amorphous Al2O3 with 7.2 F per nm², reaction Al(TMEDA)* + 3 F* → Al vacancy + AlF3(TMEDA)(g) (TMEDA = tetramethylethylenediamine) at a top Al atom (originally bonded to 2 O and 2 F), 1.11 nm² cell
functional: HSE06-D3(BJ)//r2SCAN+rVV10
remark: not checked against measurements; one patch of a glass that a learned potential made; the surface is metastable, as it has a lower form
energy change on desorption of the etch product: 3.11 eV

fluorinated monoclinic HfO2(-111) surface at a F coverage of 18.3 nm⁻², reaction Hf(acnac)* + 3 F* → Hf vacancy + HfF3(acnac)(g) (acnac = 4-iminopent-2-en-2-olate) at a top Hf atom (originally bonded to already come out onto the surface, 6.3 Å from its site, and has 6 F), in a rebuilt form of the surface, 1.31 nm² cell
functional: ωB97M-V//r2SCAN+rVV10
remark: not checked against measurements; the surface has many rebuilt forms, and lower ones may exist; the surface is metastable, as it has a lower form
energy change on desorption of the etch product: 3.59 eV